According to r²SCAN+rVV10, a shorted MIM capacitor with a wurtzite Al0.67Sc0.33N(0001) dielectric and Ta(111) electrodes (8 cation planes thick, ordered alloy with zigzag chains of the rarer cation, bcc Ta strained to fit the film, single domain, at the interface that the polarization points away from) (remark: not checked against measurements; the electrode is strained by up to 5.3%; an electrode reconstructed; an interface reacted) has an areal number density of film N to electrode Ta contacts of 9.6 per nm², a shortest contact distance between film N and electrode Ta atoms of 2.03 angstrom, an average N–Ta contact length (N in the film, Ta in the electrode) of 2.09 angstrom, an areal number density of film Al to electrode Ta contacts of 15.7 per nm², a shortest contact distance between film Al and electrode Ta atoms of 2.93 angstrom and an average Al–Ta contact length (Al in the film, Ta in the electrode) of 3.17 angstrom.

According to r²SCAN-D4//ωB97X-D3(BJ), the gas-phase reaction e + As(SiH3)2 → SiH3⁺ + As(SiH3) + 2e (remark: not checked against measurements) has a thermochemical threshold at 0 K of 10.93 eV.

According to r²SCAN, a free-standing 2.04 nm diameter [110] nanowire of Ag (Fm-3m) (55 atoms per repeat) has a broken-bond fraction of the ideal bulk-truncated structure (bulk bonds ≤ 3.48 Å) of 13 % and a proportion of under-coordinated atoms in the unrelaxed, as-cut geometry of 42 %.

At the transition-state theory on rev-vdW-DF2//r²SCAN+rVV10 level, acetic acid adsorbed on OH-terminated amorphous HfO2 (6.7 OH nm⁻²) (1.19 nm² cell) (remark: not checked against measurements; one patch of a glass that a learned potential made) shows an Arrhenius E_des for intact molecular desorption at 250 °C of 1.07 eV, a decadic logarithm of the molecular desorption rate constant in s⁻¹ at 150 °C of 4.8, a decadic logarithm of the molecular desorption rate constant in s⁻¹ at 250 °C of 7.2, a decadic logarithm of the molecular desorption rate constant in s⁻¹ at 350 °C of 8.9 and a decadic logarithm of the molecular desorption rate constant in s⁻¹ at 450 °C of 10.0.

According to LAK on r²SCAN geometries, an O atom (bonded to 3 Ga at 1.87 to 1.93 Å) in InGaZnO4 quenched into the amorphous state at 3 K ps⁻¹ (defect-free, quenched sample 8) (remark: such values missed their lab check; a learned potential made the glass) has a ¹⁷O quadrupolar coupling constant C_Q of 4.48 MHz.

At the a collision-limit estimate on ωB97M(2)//PBE0-D3(BJ) level, the gas-phase reaction [MoH5]2 → 2 MoH5 (remark: not checked against measurements; far from the other functionals) shows a log10 of the upper limit to the high-pressure-limit rate constant (s⁻¹) at 200 °C of -21.5, a log10 of the upper limit to the high-pressure-limit rate constant (s⁻¹) at 300 °C of -14.4 and a log10 of the upper limit to the high-pressure-limit rate constant (s⁻¹) at 400 °C of -9.4.

At the PBEsol on r²SCAN geometries level, an extra Ni atom in hydrogenated amorphous silicon carbonitride (SiCN:H) with 39% H (mean over cells' lowest sites) (remark: not checked against measurements; the glass is a bond-switching model; this method may prefer other sites; charge or spin leaves the guest in some cells; inside a band) shows a charge-state transition level (3+/2+) referenced to the VBM of -1.16 eV.

According to ωB97M-V//r²SCAN+rVV10, SiMe3Cl adsorbed on bare β-Ga2O3(010) (coverage 0.73 per nm², intact) (remark: not checked against measurements; the surface is metastable, as it has a lower form; at best metastable, as a reacted form is lower in r2SCAN+rVV10) has a ΔE_ads (negative means binding) of -1.16 eV.

According to HSE, a tantalum interstitial in monoclinic GaAl7N8 (Cm) (an ordered alloy) (remark: a lower state may be missing; spin-orbit coupling matters here, and is left out; less sure for a partly filled d or f shell; a charge may not be stable; the host's gap may be too narrow; this method missed its lab check) has a charge-state transition level (3+/2+) referenced to the VBM of 2.96 eV, a charge-state transition level (3+/2+) under the CBM of 2.27 eV, a charge-state transition level (2+/+) referenced to the VBM of 2.97 eV and a charge-state transition level (2+/+) under the CBM of 2.25 eV.

At the PBEsol Born charges level, the cell's unreacted Si-H bonds (8, held in place) around the step SiH2Cl2(g) → SiH2Cl* + Cl* (at two bonded surface atoms (bare Si and bare Si)) on otherwise H-covered Si(110) (1.3 nm² cell) (remark: not checked against measurements; rough, from few k-points) shows an integrated molar absorption coefficient summed over their IR stretching bands (before the step, field normal to the surface) of 60 km/mol.

At the r²SCAN+rVV10 level, the etch step (*Ge)2(*SiCl)GeCl + Cl2(g) → (*Ge)2GeCl2 + *SiCl2 (Cl2 breaking the Ge-Si dimer bond) on Cl-covered Si0.5Ge0.5(100) surface (2×1, 1 Cl on each dimer atom) (at the Ge that starts bonded to Cl at 2.16, Ge at 2.44, Ge at 2.45 and Si at 2.47 Å, whose 2.47 Å bond breaks, 1.22 nm² cell) (remark: one random arrangement of the alloy) shows a ΔE_ZPE of adsorption into the pre-reaction state of 0.01 eV and a ZPE correction to ΔE_rxn (product relative to separated reactants) of 0.04 eV.

At the r²SCAN + Boltzmann transport with a constant mean free path level, hexagonal Y2Ni12P7 (P-6) (r2SCAN structure) (remark: not checked against measurements) shows a three-axis-averaged transverse orbital Δρ/ρ(0) at Bℓ = 100 T nm (ℓ the mean free path) of 2.2 %, a three-axis-averaged transverse orbital Δρ/ρ(0) at Bℓ = 1000 T nm (ℓ the mean free path) of 78 %, an orbital magnetoresistance with field parallel to current (average of three axes, B times mean free path = 100 T nm) of 1.0 % and an orbital magnetoresistance with field parallel to current (average of three axes, B times mean free path = 1000 T nm) of 23 %.